formula, symmetry, case, functional, bond length r(H–W) in the defect centre [Å]
2H-WS2, #194, "Cl_S-H_i pair, 2H structure with measured lattice constants, Cs-symmetric defect in charge state 0", HSE, 1.615